Calculated properties

Calculations on a Ga atom (bonded to 4 O; 3.36 Å from the defect) at an O vacancy with one H 2.4 Å away (charge -1; as H on metal; the missing O was bonded to 3 Ga; the metals nearest to the vacant site are Ga at 1.5 Å, Ga at 1.7 Å, Ga at 2.1 Å, Ga at 3.1 Å and Zn at 3.4 Å) in amorphous Ga-Zn oxide (Ga:Zn = 5:1) with LAK on r2SCAN geometries (remark: such values missed their lab check; a learned potential made the glass; metals trap two of the electrons) yield a quadrupole coupling C_Q of ⁷¹Ga of 7.4 MHz.
Calculations on a Ga atom (bonded to 5 O; to 4 O without the defect; 3.72 Å from the defect) at interstitial H (charge -1; as H on metal; nearest metals Ga at 1.5 Å, Ga at 2.6 Å, Ga at 3.4 Å, Ga at 3.4 Å and Ga at 3.5 Å) in amorphous Ga2O3 with LAK on r2SCAN geometries (remark: such values missed their lab check; a learned potential made the glass; usually not the lowest form at this charge) yield a quadrupole coupling C_Q of ⁷¹Ga of 19.8 MHz.
With r2SCAN meta-GGA, we obtain for a Ga atom (bonded to 4 O; 3.70 Å from the defect) at an O vacancy (charge +2; the missing O was bonded to 3 Ga; nearest metals Ga at 2.4 Å, Ga at 2.7 Å, Ga at 2.9 Å, Ga at 3.3 Å and Ga at 3.5 Å) in amorphous In-Ga-Zn oxide (In:Ga:Zn = 1:4:1) (remark: such values missed their lab check; a learned potential made the glass; the sign means little, as η is near 1) a quadrupole coupling C_Q of ⁷¹Ga of -15.0 MHz and a field-gradient asymmetry η of 0.94.
Calculations on a Ga atom (bonded to 3 O and 1 H; to 4 O without the defect; 1.44 Å from the defect) at an O vacancy with one H 2.4 Å away (charge -1; as H on metal; the missing O was bonded to 3 In and 1 Ga; the metals nearest to the vacant site are Ga at 1.4 Å, In at 1.9 Å, In at 2.1 Å, In at 2.5 Å and Ga at 3.4 Å) in amorphous InGaZnO4 with LAK on r2SCAN geometries (remark: such values missed their lab check; a learned potential made the glass; it may ionize in a larger cell; metals trap two of the electrons, and in HSE06 such forms are almost never as stable as charge +1) yield a quadrupole coupling C_Q of ⁷¹Ga of 7.3 MHz.
Calculations on a Ga atom (bonded to 4 O; 3.64 Å from the defect) at an O vacancy holding two H (charge 0; as two H on metals; the missing O was bonded to 3 Ga; nearest metals Ga at 1.9 Å, Ga at 2.3 Å, Ga at 2.7 Å, Ga at 3.0 Å and Ga at 3.3 Å) in amorphous In-Ga oxide (In:Ga = 1:2) with r2SCAN meta-GGA (remark: such values missed their lab check; a learned potential made the glass; includes a lasting rearrangement of the glass) yield a quadrupole coupling C_Q of ⁷¹Ga of -11.8 MHz and a field-gradient asymmetry η of 0.41.
With HSE06 on r2SCAN geometries, we obtain for a Ga atom (bonded to 5 O; to 4 O without the defect; 3.01 Å from the defect) at an O vacancy (charge +2; the missing O was bonded to 2 In, 1 Ga and 1 Zn; nearest metals Ga at 2.1 Å, Zn at 2.4 Å, In at 2.4 Å, In at 2.7 Å and Ga at 3.0 Å) in amorphous In-Ga-Zn oxide (In:Ga:Zn = 2:1:2) (remark: such values missed their lab check; a learned potential made the glass; includes a lasting rearrangement of the glass) a quadrupole coupling C_Q of ⁷¹Ga of -13.8 MHz.
With HSE06 on r2SCAN geometries, we obtain for a Ga atom (bonded to 4 O; 3.05 Å from the defect) at an O vacancy (charge 0; the missing O was bonded to 4 Ga; nearest metals Ga at 1.9 Å, Ga at 1.9 Å, Ga at 2.4 Å, Ga at 2.8 Å and Ga at 3.1 Å) in amorphous InGaO_x (In/Ga = 1/5) (remark: such values missed their lab check; a learned potential made the glass; includes a lasting rearrangement of the glass) a quadrupole coupling C_Q of ⁷¹Ga of 16.7 MHz.
Calculations on a Ga atom (bonded to 4 O; 3.06 Å from the defect) at interstitial H (charge -1; as H on metal; nearest metals Ga at 1.5 Å, Zn at 2.8 Å, Zn at 2.9 Å, Ga at 3.1 Å and Ga at 3.2 Å) in amorphous Ga-Zn oxide (Ga:Zn = 1:1) with LAK on r2SCAN geometries (remark: such values missed their lab check; a learned potential made the glass; usually not the lowest form at this charge) yield a quadrupole coupling C_Q of ⁷¹Ga of -21.0 MHz.
Calculations on a Ga atom (bonded to 4 O; to 5 O without the defect; 2.25 Å from the defect) at an O vacancy (charge +2; the missing O was bonded to 3 Ga; nearest metals Ga at 2.3 Å, Ga at 2.4 Å, Ga at 2.7 Å, Zn at 2.9 Å and Ga at 3.1 Å) in amorphous GaZnO_x (Ga/Zn = 2/1) with LAK on r2SCAN geometries (remark: such values missed their lab check; a learned potential made the glass; includes a lasting rearrangement of the glass) yield a quadrupole coupling C_Q of ⁷¹Ga of -20.8 MHz.
With HSE06 on r2SCAN geometries, we obtain for a Ga atom (bonded to 4 O; 3.80 Å from the defect) at an O vacancy holding two H (charge +2; as one H on metal and a hydroxyl; the missing O was bonded to 1 In, 1 Ga and 1 Zn; nearest metals Zn at 1.9 Å, Ga at 1.9 Å, In at 2.3 Å, Ga at 3.3 Å and In at 3.7 Å) in non-crystalline In–Ga–Zn oxide with [In]:[Ga]:[Zn] = 3:2:1 (remark: such values missed their lab check; a learned potential made the glass) a quadrupole coupling C_Q of ⁷¹Ga of -19.4 MHz.
With LAK on r2SCAN geometries, we obtain for a Ga atom (bonded to 4 O; 3.02 Å from the defect) at interstitial H (charge -1; as H on metal; nearest metals Zn at 1.6 Å, Ga at 1.8 Å, Zn at 2.9 Å, Ga at 3.0 Å and Ga at 3.3 Å) in non-crystalline In–Ga–Zn oxide with [In]:[Ga]:[Zn] = 1:1:2 (remark: such values missed their lab check; a learned potential made the glass; usually not the lowest form at this charge; includes a lasting rearrangement of the glass) a quadrupole coupling C_Q of ⁷¹Ga of -11.9 MHz.
Calculations on a Ga atom (bonded to 5 O at 1.82 to 2.23 Å) in amorphous In-Ga-Zn oxide (In:Ga:Zn = 2:3:1) (defect-free, quenched sample 6) with r2SCAN with semicore states (remark: such values missed their lab check; a learned potential made the glass) yield a quadrupole coupling C_Q of ⁷¹Ga of 18.1 MHz.
Calculations on a Ga atom (bonded to 4 O at 1.83 to 1.91 Å) in amorphous GaZnO_x (Ga/Zn = 1/5) (defect-free, melt-quenched sample 6) with r2SCAN with semicore states (remark: such values missed their lab check; a learned potential made the glass) yield a quadrupole coupling C_Q of ⁷¹Ga of 7.8 MHz.
With LAK on r2SCAN geometries, we obtain for a Ga atom (bonded to 4 O; 3.84 Å from the defect) at an O vacancy holding one H (charge +1; as H on metal; the missing O was bonded to 2 In and 1 Ga; nearest metals Ga at 1.7 Å, In at 2.2 Å, In at 2.3 Å, In at 3.6 Å and In at 3.7 Å) in amorphous InGaO_x (In/Ga = 1/1) (remark: such values missed their lab check; a learned potential made the glass; the sign means little, as η is near 1) a quadrupole coupling C_Q of ⁷¹Ga of -17.2 MHz.
Calculations on a Ga atom (bonded to 4 O at 1.82 to 1.86 Å) (the lower in coupling of 2 such) in amorphous GaZnO_x (Ga/Zn = 1/2) (defect-free, melt-quenched sample 3) with LAK on r2SCAN geometries (remark: such values missed their lab check; a learned potential made the glass) yield a quadrupole coupling C_Q of ⁷¹Ga of -8.1 MHz.
With LAK on r2SCAN geometries, we obtain for a Ga atom (bonded to 5 O; 3.13 Å from the defect) at interstitial H (charge +1; as a hydroxyl; nearest metals In at 2.4 Å, In at 2.4 Å, In at 3.0 Å, Ga at 3.1 Å and Ga at 3.1 Å) in amorphous InGaO_x (In/Ga = 2/1) (remark: such values missed their lab check; a learned potential made the glass) a quadrupole coupling C_Q of ⁷¹Ga of -18.1 MHz.